When CsCuCl3 in P6122 is calculated with r²SCAN+rVV10 and HSE06, the max. longitudinal piezo coefficient e is 0.00 C/m², the piezoelectric coefficient d$_{33}$ maximized over crystal orientation is 0.0 pC/N, the maximum shear piezoelectric charge constant is 2.6 pC/N, the magnitude of the hydrostatic piezoelectric strain constant is 0.0 pC/N, the maximum longitudinal piezoelectric voltage coefficient is 0.0 mV m/N and the maximum k_t² is 0.0 %. When Sr$_2$YAlTe$_5$ in Cmc2$_1$ is calculated with r²SCAN+rVV10 and r²SCAN, the max. longitudinal piezo coefficient e is 0.10 C/m², the piezoelectric coefficient d$_{33}$ maximized over crystal orientation is 5.3 pC/N, the maximum shear piezoelectric charge constant is 9.8 pC/N, the magnitude of the hydrostatic piezoelectric strain constant is 3.3 pC/N, the maximum longitudinal piezoelectric voltage coefficient is 40.3 mV m/N and the maximum k_t² is 0.1 %. When LuY$_7$O$_{12}$ in I2$_1$2$_1$2$_1$ is calculated with r2SCAN, the max. longitudinal piezo coefficient e is 0.01 C/m², the piezoelectric coefficient d$_{33}$ maximized over crystal orientation is 0.1 pC/N, the maximum shear piezoelectric charge constant is 0.3 pC/N, the magnitude of the hydrostatic piezoelectric strain constant is 0.0 pC/N, the maximum longitudinal piezoelectric voltage coefficient is 0.7 mV m/N and the maximum k_t² is 0.0 %. When ordered Mg$_{0.2}$Cd$_{0.8}$Te in R3m is calculated with r²SCAN+rVV10 and r²SCAN, the max. longitudinal piezo coefficient e is 0.13 C/m², the piezoelectric coefficient d$_{33}$ maximized over crystal orientation is 3.4 pC/N, the maximum shear piezoelectric charge constant is 5.6 pC/N, the magnitude of the hydrostatic piezoelectric strain constant is 0.1 pC/N, the maximum longitudinal piezoelectric voltage coefficient is 39.6 mV m/N and the maximum k_t² is 0.3 %.